Computed values

crystal & symmetry & system & theory & remark & result \\
\hline
monoclinic zirconium oxide & - & Ti-Ge pair (TiZr–GeZr), charge +1, spin 1/2, about C1 symmetry, nucleus: O with 1 Ge at 1.88 Å, 2 Zr at 2.26 to 2.77 Å and 1 Ti at 2.44 Å, 2.3 Å from the atom with the most spin & r2SCAN on HSE06 geometries & a lower, rearranged state exists; in a test radical the isotropic part was over 25% off the all-electron value & isotropic ¹⁷O hyperfine coupling a -59.6 MHz; axial ¹⁷O hyperfine coupling b (A∥ = a + 2b) -41.7 MHz \\
fluorite calcium fluoride & - & vacancy-In pair (VCa–InCa), lowest-energy structure on the migration pathway & DFT-PBEsol & not checked against measurements & lowest principal value of the elastic dipole (positive if it expands the crystal) (charge -1, Fermi level at the valence band top) 2.2 eV; middle principal value of the elastic dipole (positive if it expands the crystal) (charge -1, Fermi level at the valence band top) 3.8 eV; highest principal value of the elastic dipole (positive if it expands the crystal) (charge -1, Fermi level at the valence band top) 3.8 eV \\
loss of one H atom from adsorbed CH$_3$CH(CH$_3$)OH to the Mo(110) surface, leaving CH$_3$CH(CH$_2$)OH* and H*, at a CH$_2$CHCHCH$_2$ precoverage of 1.8 per nm² & - & slab area 1.12 × 10⁻¹⁴ cm² per cell & RPBE//rev-vdW-DF2 & the layer has a lower arrangement that the search missed & energy of the transition state less that on the clean surface, both relative to the gas 0.18 eV \\
AlH adsorbed on Al/Ru-terminated RuAl(110) & - & - & rev-vdW-DF2 & this method missed its lab check & formation energy (against Al(s) and H2(g)) -1.29 eV \\
titanium monocarbide (TiC) & Fm-3m, No. 225 & Rh-for-C substitution (RhC) & optB86b-vdW on r2SCAN geometries & not checked against measurements & solution energy (against bulk Rh and diamond) 5.07 eV \\
Al$_3$Hf & I4/mmm, No. 139 & free-standing 1.16 nm thick (101) film, D0₂₂ structure, 13 atomic layers, Al-terminated on both faces with the cut 0.90 Å above the next Al layer & RPBE on rescaled r2SCAN geometries & this method missed its lab check on elements' work functions; partly reconstructed from the ideal cut & work function 4.08 eV \\
Mg/Zr co-doped zinc-blende Al$_{0.75}$Sc$_{0.25}$N (8.33% Mg and 8.33% Zr, as fractions of cation sites) & - & fully relaxed Al$_{28}$Sc$_{12}$Zr$_4$Mg$_4$N$_{48}$ supercell, one special quasi-random structure & r2SCAN+rVV10 & not checked against measurements & energy relative to the wurtzite phase 120.8 meV per formula unit \\
amorphous Si3N4 with 4.3 F and 4.3 NH per nm² & - & etch step (*N)2(*NH)SiF + HF(g) + H2O(g) → (*N)(*NH)SiF2 + *NH + H2O(g) (HF breaking the Si-N back bond (to *N), with H2O as the proton's relay), at the Si that starts bonded to F at 1.59, N at 1.69, N at 1.80 and N at 1.84 Å, whose 1.80 Å bond breaks, 1.16 nm² cell & RPBE//r2SCAN+rVV10 & not checked against measurements; a ligand bridges two atoms, which the equation doesn't show; its edge-sharing tetrahedra may be unusually reactive; one patch of a glass that a learned potential made; one site of one small amorphous model; the surface is metastable, as it has a lower form & reaction energy (from the separated reactants to the separated products) 0.27 eV \\
near-interface oxygen vacancy in a-Hf$_{0.5}$Zr$_{0.5}$O$_2$/a-SiO$_2$ & - & 1.2 Å into the amorphous Hf0.5Zr0.5O2 from interface 1, total charge 0, reaction: the O vacancy + H2 → 2 H on its cations & HSE06 + transition-state theory with a kT/h prefactor & one path at one site in one model; may include a change elsewhere in the stack; the start differs between HSE06 and r2SCAN; not checked against measurements & log10 of the zero-point-corrected forward rate per second (at 125 °C) 7.5; log10 of the zero-point-corrected forward rate per second (at 400 °C) 10.0 \\
CH$_2$CH$_2$CH$_2$CHCHCH ring adsorbed on Rh(100) & - & - & rev-vdW-DF2 & this method missed its lab check & formation energy (against CH4(g) and H2(g)) 3.74 eV \\
hydroxylated anatase TiO$_2$(001) with 4.7 μ1-OH per nm² & - & etch step *Ti + *OH + HCl(g) → *Ti-Cl + H2O(g) (HCl turning OH into H2O), periodic surface cell, 1.28 nm² in area & rev-vdW-DF2//r2SCAN+rVV10 & not checked against measurements & adsorption energy before reaction (negative if bound) -0.49 eV; reaction energy (from the separated reactants to the separated products) 1.13 eV; reaction energy (from the separated reactants to the adsorbed products, before desorption) -0.35 eV \\
monoclinic (P21/c) ZrO$_2$ where La occupies 6.25% of the cation sites and H occupies 3.12% of the anion sites & - & fully relaxed Zr$_{30}$La$_2$O$_{62}$H$_2$ supercell, one special quasi-random structure & HSE06 on r2SCAN+rVV10 geometries & not checked against measurements & calculated band gap (counting any defect levels) 5.3 eV \\